DFT results

Cd2PbSe3 (cadmium lead selenide) (I-4m2) by PBE+D3(BJ) (remark: doubtful: the cell is unstable against strain in DFT) -> C11 56.52 GPa, C12 29.86 GPa, C13 40.33 GPa, C33 54.42 GPa, C44 -90.26 GPa
ZrWSi2 (zirconium tungsten silicide) (P-6m2) by LDA -> volume 17 A^3/atom